crystal & space group & theory & E$_{hull}$ [meV per atom] & calculated density [g/cm3] & measured \\
\hline
BaVSi2O7 & I4/m & r2SCAN+U & 10 & 4.14 & BaVSi2O7 (suzukiite, Ama2): density = 4.03 g/cm³ (from X-ray cell; natural, contains about 3.2% SrO) \\